cubic yttria (Ia-3), Ca-F pair (Ca_{Y}–F_{O}), charge +1, spin 1/2, on the Y site with 6 O at a mean 2.28 Å, about C1 symmetry, nucleus: Y with 6 O at 2.16 to 2.55 Å, 2.55 Å from the atom with the most spin by PBEsol on HSE06 geometries (remark: the isotropic part lacks core polarization) -> A_iso(⁸⁹Y) 6.29 MHz, anisotropic ⁸⁹Y hyperfine parameter b (A∥ = a + 2b) -1.25 MHz
monoclinic hafnia (P2₁/c), W-Y pair (W_{Hf}–Y_{Hf}), charge -1, spin 1, about C1 symmetry, nucleus: Y with 7 O at 2.17 to 2.36 Å, part of the defect, 3.31 Å from the atom with the most spin by r2SCAN on HSE06 geometries (remark: hardly checked against measurements for such a metal; the isotropic part lacks core polarization) -> A_iso(⁸⁹Y) -1.34 MHz, anisotropic ⁸⁹Y hyperfine parameter b (A∥ = a + 2b) -0.14 MHz